Calculated properties

Crystal	Symmetry	System	experiment	Method	Remark	Result
chalcopyrite CuGaSe2	No. 122	Hg incorporated on the Ga sublattice (HgGa), on 1 of 8 sublattice sites	undoped CuGaSe2 (chalcopyrite, I-42d): band gap 1.63 eV (298 K)	DFT (r2SCAN)	-	calculated max. energy gap near E_F 0.538 eV; calculated E_LUMO − E_HOMO 0.000 eV
Ba2TlNbO6	No. 148	neutral Nb vacancy (VNb), 40-atom host supercell	-	r2SCAN+rVV10	-	calculated max. energy gap near E_F 2.229 eV; calculated E_LUMO − E_HOMO 0.000 eV
Bi2O2S	No. 15	-	-	hybrid DFT (HSE06)	-	calculated max. energy gap near E_F 2.000 eV; calculated E_LUMO − E_HOMO 2.000 eV
AgC4N3	No. 46	B incorporated on the C sublattice (BC) (site 3 of 3), on 1 of 32 sublattice sites	-	DD-RSH-CAM	-	calculated max. energy gap near E_F 3.938 eV; calculated E_LUMO − E_HOMO 2.172 eV; total spin moment per cell 1 Bohr magnetons; max. atomic spin moment m_s 0.242 Bohr magnetons
Mg2ZnAs2	No. 156	-	-	mBJ	-	calculated max. energy gap near E_F 1.197 eV; calculated E_LUMO − E_HOMO 1.197 eV
Ga6AlAs7	No. 5	neutral Ga on the As site (GaAs) (site 1 of 4), 56-atom host supercell	-	hybrid DFT (HSE06)	-	calculated max. energy gap near E_F 1.031 eV; calculated E_LUMO − E_HOMO 0.000 eV
Zr2SnS6	No. 164	-	-	DFT (r2SCAN)	-	calculated max. energy gap near E_F 1.361 eV; calculated E_LUMO − E_HOMO 1.361 eV
Y3O4Br	No. 63	Cl incorporated on the Br sublattice (ClBr), on 1 of 4 sublattice sites	-	DFT (r2SCAN)	-	calculated max. energy gap near E_F 4.937 eV; calculated E_LUMO − E_HOMO 4.937 eV
La3ScO6	No. 38	-	-	DFT-LDA	-	calculated max. energy gap near E_F 3.562 eV; calculated E_LUMO − E_HOMO 3.562 eV
Cs2TaSI5	No. 107	Br incorporated on the S sublattice (BrS), on 1 of 4 sublattice sites	-	DD-RSH-CAM	doubtful	calculated max. energy gap near E_F 2.029 eV
4H-SiC	P63mc	-	band gap 3.23 eV (4H, approximate)	B3PW91	-	calculated max. energy gap near E_F 3.731 eV; calculated E_LUMO − E_HOMO 3.731 eV
tetragonal SrHfO3	-	Lu incorporated on the Sr sublattice (LuSr), on 1 of 6 sublattice sites	undoped SrHfO3 (cubic perovskite, Pm-3m): band gap 6.1 eV	hybrid DFT (HSE06)	-	calculated max. energy gap near E_F 5.762 eV; calculated E_LUMO − E_HOMO 0.000 eV